Computed values

We ran r2SCAN on intermetallic Hf3Pd2CuZn3 (space group P-62m, no. 189) and found that its ω_p is 3.44 eV, its RMS Fermi velocity is 3.17 ×10⁵ m/s, its ρ_0 × λ is 16.0 ×10⁻¹⁶ Ω m², its smallest principal plasma frequency is 2.33 eV, its largest principal value of ω_p is 4.97 eV and its ρλ product along the best axis is 8.48 ×10⁻¹⁶ Ω m².